Calculated properties

| crystal | symmetry | system | functional | remark | result |
|---|---|---|---|---|---|
| wurtzite AlN | - | complex formed by a substitutional titanium impurity at the aluminum site and a substitutional zirconium impurity at the aluminum site, charge -1, spin 1/2, about Cs symmetry, nucleus: Ti with 4 N at 2.01 to 2.09 Å, part of the defect, 2.66 Å from the atom with the most spin | r²SCAN on HSE06 geometries | not checked against measurements; the ground state is unsure | quadrupole coupling eQVzz/h of ⁴⁷Ti -33.1 MHz |
| hafnon (HfSiO₄) | - | complex formed by a substitutional titanium impurity at the hafnium site and an oxygen vacancy defect, charge -1, spin 1/2, about Cs symmetry, nucleus: Ti with 7 O at 2.11 to 2.27 Å, part of the defect and with the most spin | HSE | not checked against measurements | quadrupole coupling eQVzz/h of ⁴⁷Ti 60.5 MHz; field-gradient asymmetry η 0.55 |
| baddeleyite-type HfO₂ | - | complex formed by a substitutional barium impurity at the hafnium site and a substitutional titanium impurity at the hafnium site, charge -1, spin 1/2, about C1 symmetry, nucleus: Ti with 6 O at 1.85 to 2.18 Å, part of the defect, 2.97 Å from the atom with the most spin | r²SCAN on HSE06 geometries | not checked against measurements; this charge is never the stable one | quadrupole coupling eQVzz/h of ⁴⁷Ti -28.7 MHz |
| 4H-SiC | - | complex formed by a substitutional scandium impurity at the silicon site and a substitutional titanium impurity at the silicon site, 4H polytype, charge 0, spin 1/2, on the quasi-cubic site of Si and the quasi-cubic site of Si, about C1 symmetry, nucleus: Ti with 4 C at 1.93 to 2.02 Å, part of the defect, 5.13 Å from the atom with the most spin | PBEsol on HSE06 geometries | not checked against measurements | quadrupole coupling eQVzz/h of ⁴⁷Ti -17.7 MHz |
| anatase (TiO₂) | - | substitutional manganese impurity at the titanium site, charge +1, spin 2, about Cs symmetry, nucleus: Ti with 6 O at 1.91 to 1.99 Å, 3.0 Å from the atom with the most spin | PBEsol on HSE06 geometries | not checked against measurements; a lower, rearranged state exists; a state with opposed spins is lower; the ground state is unsure; not a gapped ground state in this method | quadrupole coupling eQVzz/h of ⁴⁷Ti -5.40 MHz |
| diamond-cubic Ge | Fd-3m | interstitial Ti, at the measured lattice, charge +1, spin 3/2, about Td symmetry, nucleus: Ti with 10 Ge at 2.57 to 2.88 Å, part of the defect and with the most spin | DD-PBE0 on HSE06 geometries | not checked against measurements | quadrupole coupling eQVzz/h of ⁴⁷Ti 0.00 MHz |
| tetragonal SrTiO₃ | I4/mcm | substitutional chromium impurity at the titanium site, charge -1, spin 3/2, about C1 symmetry, nucleus: Ti with 6 O at 1.91 to 2.02 Å, 3.88 Å from the atom with the most spin, mean of 3 alike | DD-PBE0 on HSE06 geometries | not checked against measurements; some of the distortion may be the host's own; its structure isn't quite that of the measured centre | quadrupole coupling eQVzz/h of ⁴⁷Ti -6.54 MHz |
| β-Ga2O3 | C2/m | Ca on Ga's site next to Ti on Ga's site, charge +1, spin 1/2, on the Ga site with 6 O at a mean 2.00 Å and the Ga site with 6 O at a mean 2.00 Å, about C1 symmetry, nucleus: Ti with 6 O at 1.81 to 2.11 Å, part of the defect, 5.12 Å from the atom with the most spin | HSE | not checked against measurements | quadrupole coupling eQVzz/h of ⁴⁷Ti 12.9 MHz; field-gradient asymmetry η 0.39 |
| rocksalt MgO | - | substitutional titanium impurity at the magnesium site, charge +1, spin 1/2, about D4h symmetry, nucleus: Ti with 6 O at 2.01 to 2.09 Å, part of the defect and with the most spin | DD-PBE0 on HSE06 geometries | not checked against measurements | quadrupole coupling eQVzz/h of ⁴⁷Ti 36.7 MHz |
| HfZrO4 | Pc | Ti on Hf's site next to Y on Zr's site, polar orthorhombic phase, Hf and Zr in alternate (001) planes, charge 0, spin 1/2, about C1 symmetry, nucleus: Ti with 7 O at 1.93 to 2.29 Å, part of the defect, 2.03 Å from the atom with the most spin | DD-PBE0 on HSE06 geometries | not checked against measurements; a lower, rearranged state exists | quadrupole coupling eQVzz/h of ⁴⁷Ti 34.3 MHz |